DFT results

Compound, Symmetry, Case, Theory, Remark, Result
orthorhombic In₂N₇Sc₂Y₃, #44, "neutral interstitial oxygen atom (Oᵢ), pure-element reservoirs, 28-atom supercell", BLYP, doubtful: it includes the strain energy of another functional's geometry, energy of formation 0.44 eV
trigonal HfS₂Se₂Sn, #156, "antimony-for-tin substitution (Sb_Sn) (next to 6 Se), on 1 of 8 sublattice sites", rVV10, "doubtful: the moment doesn't fit the electron count, so bands are partly filled on this k-mesh", total magnetic moment per cell 0.719 μB; maximum atom-resolved spin moment 0.076 μB
CdHg2STe2, Imm2, -, LDA, doubtful: it includes the strain energy of another functional's geometry, formation energy -0.24 eV per atom
tetragonal CoFe₄Ni₁₅, #123, -, SevenNet-0 (machine-learned potential), -, modulus of rigidity (Hill average) 57.30 GPa; Young's modulus (Voigt–Reuss–Hill average) 155.2 GPa; stiffness matrix element C11 224.2 GPa; stiffness matrix element C12 155.0 GPa; stiffness matrix element C13 154.7 GPa; stiffness matrix element C33 221.3 GPa